Computed values

DFT-PBEsol run on Fe6Ge2P(10-10) surface in P-62m, 10.9 Å film finished: average DOS within approximately ±0.2 eV of the Fermi level = 0.782 states/eV per atom, degree of spin polarisation around EF = -55.56 %, largest on-site spin moment = 2.478 μB
DFT-PBEsol run on monoclinic wolframite-type CuWO4(010) surface, 11.0 Å film (remark: not the ground state; doubtful: two programs disagree under PBEsol) finished: average DOS within approximately ±0.2 eV of the Fermi level = 0.405 states/eV per atom, degree of spin polarisation around EF = -65.16 %
hybrid DFT (HSE06) run on Au4Cu5Zn(010) surface in C2/m, 5.8 Å film finished: calculated band gap = 0.00 eV
SevenNet-0 (machine-learned potential) run on Nb3In in P4/mmm, Sn incorporated on the In sublattice (SnIn), 1 in 8 finished: substitution energy E_sub = -0.37 eV
r2SCAN+rVV10 run on MnBi2Te4 in P-1, neutral Bi on the Te site (BiTe) (site 3 of 4), 28-atom cell (remark: not the ground state) finished: cell spin magnetic moment = 19 μB, largest on-site spin moment = 4.543 μB
DFT (r2SCAN) run on AgCuS(100) surface in Pnma, 15.9 Å film finished: specific surface energy = 0.68 J/m²
hybrid DFT (HSE06) run on Rh7Pt in Fm-3m, Pd incorporated on the Pt sublattice (PdPt), 1 in 4 finished: substitution energy E_sub = 0.49 eV
r2SCAN+D4+SOC run on LuH2Br in R-3m, free-standing 2D crystal, 2 layers finished: electron affinity χ = 3.04 eV
SevenNet-l3i5 (machine-learned potential) run on TaNbZn6 in Pmm2 finished: enthalpy of mixing ΔH_mix from the P-6m2 end members TaZn3 and NbZn3 = -1.398 meV atom⁻¹
BLYP run on cubic CsK2Sb, Se incorporated on the Sb sublattice (SeSb), 1 in 8 (remark: doubtful: it includes the strain energy of another functional's geometry) finished: substitution energy E_sub = -0.55 eV
hybrid DFT (HSE06) run on YAuCuSi2(100) surface in I-4m2, 10.1 Å film finished: WF = 4.20 eV
DFT-PBEsol run on NiGe2 in Fm-3m, neutral interstitial C (C(i)), 24-atom cell, Ni-rich finished: defect formation energy = 4.07 eV
DFT-PBEsol run on V4GaGeC2(11-20) surface in P-6m2, 5.9 Å film finished: average DOS within approximately ±0.2 eV of the Fermi level = 0.868 states/eV per atom
DFT (r2SCAN) run on SrYO4 in C2/m finished: V/N = 14.6 Å3/atom
r2SCAN+rVV10 run on CoCuSnBi(11-20) surface in P3m1, 8.1 Å film finished: calculated band gap = 0.00 eV
DFT (r2SCAN) run on La3YBi3Sb in Amm2 finished: formation enthalpy = -1.32 eV/atom
OFR2 run on GaAl4As2Sb3 in Cm finished: me* = 0.38 m₀
DFT-PBEsol run on MgPd3In3 in R-3m, Ga incorporated on the In sublattice (GaIn), 1 in 12 finished: substitution energy E_sub = -0.02 eV
DFT (r2SCAN) run on Au2Al in Pnma finished: formation enthalpy = -0.32 eV/atom; vs experiment: Au2Al (γ): formation enthalpy -104.7 kJ/mol
PET-OMat-S (machine-learned potential) run on Sc8TeSe3 in Amm2 finished: V/N = 20.5 Å3/atom
DFT (r2SCAN) run on VCr5Pd2 in P-4m2 (remark: doubtful: this method may have relaxed the cell to another structure than the given one) finished: average DOS within approximately ±0.4 eV of the Fermi level = 1.189 states/eV per atom, enthalpy of mixing ΔH_mix from the Pm-3n end members V3Pd and Cr3Pd = -9.187 meV atom⁻¹
TASK run on CaBe2N2(100) surface in I4/mcm, 5.5 Å film finished: ionization energy = 4.56 eV
r2SCAN+rVV10 run on triple perovskite Ba3CoTa2O9, Zr incorporated on the Ta sublattice (ZrTa), 1 in 4 finished: cell spin magnetic moment = 7 μB, largest on-site spin moment = 2.929 μB
WC run on SnAs in I4mm, (100) surface, 4.0 Å film finished: average DOS within approximately ±0.2 eV of the Fermi level = 1.133 states/eV per atom
r2SCAN+rVV10 run on Ti6Ga2P in P-62m, Mn incorporated on the Ti sublattice (MnTi) (12-fold site), 1 in 18 finished: average DOS within approximately ±0.4 eV of the Fermi level = 0.733 states/eV per atom
PBEsol+DMFT run on CoPd5 in R32, Fe substituting for Co, 1 in 4 finished: largest screened d-shell local moment in the paramagnetic phase = 3.096 μB, max. d-shell μ_inst = 3.189 μB
r2SCAN+SOC run on YScCu in I4mm, neutral Y-on-Sc antisite, 27-atom cell, from the pure elements (remark: doubtful: it includes the strain energy of another functional's geometry) finished: defect formation energy = 0.11 eV
DFT (LDA) run on Ga4P3Sb in P1, Te substituting for Sb, 1 in 4 finished: calculated largest gap near EF = 0.389 eV, calculated occupied-unoccupied gap = 0.000 eV
MACE-MPA-0 (machine-learned potential) run on Ta2MnRu in P4/mmm finished: C44 = 93.42 GPa, Hill-averaged Poisson ratio = 0.328, vL (polycrystal) = 5.058 km s⁻¹, polycrystalline transverse sound velocity = 2.558 km s⁻¹, θD^el = 345.9 K
HISS run on ZrPd2Al5, (100) film, about 10 Å thick (on the ordered crystal's own axes) finished: calculated band gap = 0.00 eV
DFT-PBEsol run on La2CeSn3Bi6 in C2/m finished: average distance d_avg from La to the 12 nearest atoms = 3.438 angstrom, average distance d_avg from Ce to the 12 nearest atoms = 3.408 angstrom
HISS run on CdZn3Se2Te2(010) surface in Cm, 4.2 Å film (remark: doubtful: it includes the strain energy of another functional's geometry) finished: specific surface energy = 0.23 J/m²